At the r2SCAN+rVV10 level, CuLaS2 (R-3m) shows a theoretical band gap of 2.40 eV.

At the HSE level, SrTaAsS (P63mc) shows a theoretical band gap of 0.31 eV.

According to r2SCAN+rVV10, HN3Th2 (P3m1) has a theoretical band gap of 1.78 eV.

According to HSE, F12Sb2Zn (R-3) has a theoretical band gap of 6.58 eV.

At the HSE level, TaIrTe2 (P3m1) shows a theoretical band gap of 0.84 eV.

According to HSE, HfSSe (F-43m) has a theoretical band gap of 0.99 eV.

According to r²SCAN, AcAs2Cs3O7 (P3m1) has a theoretical band gap of 4.12 eV.

At the r²SCAN level, In2N2Ti3 (P-3m1) shows a theoretical band gap of 0.00 eV.

At the PBE0 level, Ag2BeCl4 (Fd-3m) shows a theoretical band gap of 4.60 eV.

At the HSE level, F7TlY2 (Pmmn) shows a theoretical band gap of 6.60 eV.

At the r²SCAN level, CaLi2O2 (P-3m1) shows a theoretical band gap of 4.58 eV.

According to r2SCAN+rVV10, Cs2PdI2Cl4 (I4/mmm) has a theoretical band gap of 0.89 eV.

According to r²SCAN, AlAuS2 (I-42d) has a theoretical band gap of 1.28 eV.

According to r2SCAN+rVV10, Ca2ClP (C2/c) has a theoretical band gap of 1.68 eV.

At the HSE06+D3 level, CdAl2Te4 (P-42m) shows a theoretical band gap of 2.28 eV.

At the DD-r2SCANH with spin-orbit coupling level, N7Si4SrY (P6_3mc) shows a theoretical band gap of 4.97 eV.